MgZnS2 (P-4m2) | G0W0 from r²SCAN, with spin-orbit coupling where it matters, averaged at 300 K, over all directions | average hole effective mass (G0W0): 1.247 m₀
ordered Cd0.5Zn0.5GeP2 (No. 82), (100) facet | r²SCAN+rVV10 | E_vac − E_VBM: 5.22 eV
Ti2ZnN (No. 194) | linear response in r²SCAN | electron-phonon coupling strength: 0.46
Mn2TiO4 (No. 74) | r²SCAN+U | compression modulus: 153 GPa